Crystal	Symmetry	Functional	Remark	Energy of mixing ΔE_mix (reference states: CuHg₂AlS₄ and CuHg₂AlSe₄, both in space group I4̄2m) [meV atom⁻¹]
orthorhombic CuHg₂AlSe₂S₂	Fmm2	LDA (VWN)	doubtful: it includes the strain energy of another functional's geometry	6.826